DFT results

LiOH (anhydrous lithium hydroxide), neutral vacant H site (VH) in a sheet, cell size N_atoms = 24 / WC (remark: doubtful) / electron affinity χ: 4.52 eV
orthorhombic zinc silicon nitride (space group #33), (010) surface, 9.5 Å thick / HSE06@PBE / electron affinity χ: 3.28 eV
TlGa3Ge4Te4 (space group #8), 2D slab, 2 layers thick / PBE+D3 (remark: doubtful) / electron affinity χ: 4.14 eV
TlBiS2 (thallium bismuth disulfide) (space group #166), (11-20) surface, 8.3 Å thick / HSE06@PBE / electron affinity χ: 3.09 eV
ordered InSe0.5S0.5 (space group #160), 2D slab, 1-layer-thick film / PBE+D3 (remark: doubtful) / electron affinity χ: 4.40 eV
Mg6S3Te2Se (space group #157), (10-10) surface, 6.4 Å thick / PBE / electron affinity χ: 3.21 eV
ordered AlP0.25As0.5Sb0.25, (11-20)-cut slab, approximately 8 Å thick, indexed in the unit cell of the ordered structure / PBE0@PBE / electron affinity χ: 3.65 eV
anti-CdCl2-type cesium monoxide, (11-20) surface, 4.1 Å thick / HSEsol / electron affinity χ: 0.92 eV; vs experiment: Cs2O (R-3m): electron affinity 0.6 eV
Ta2O5 (tantalum(V) oxide) (space group #65), (010) surface, 6.5 Å thick / r²SCAN / electron affinity χ: 3.50 eV; vs experiment: Ta2O5 (phase not stated): electron affinity 3.3 eV
ordered Si0.5Ge0.25Sn0.25 (space group #156), (11-20) surface, 8.2-Å-thick slab passivated with hydrogen / PBEsol / electron affinity χ: 3.43 eV
HfSSe (space group #156), 2D slab, 5 layers thick / HSE06@PBE (remark: doubtful: the k-mesh, or the interpolation on it, may be too coarse) / electron affinity χ: 4.85 eV
HP3-silicon(IV) sulfide, (110) surface, 12.0 Å thick / PBE / electron affinity χ: 4.31 eV
SrBiO2Cl (space group #63), (100) surface, 5.7 Å thick / PBEsol / electron affinity χ: 3.81 eV
BiInSe2Te (space group #160), 2D slab, 2 layers thick / HSE06@PBE (remark: doubtful) / electron affinity χ: 4.67 eV
ilmenite-type nickel titanium oxide, (0001) surface, 18.4 Å thick / PBEsol / electron affinity χ: 6.79 eV
In3AsSb2 (space group #44), (100) surface, 6.9 Å thick / PBE / electron affinity χ: 4.31 eV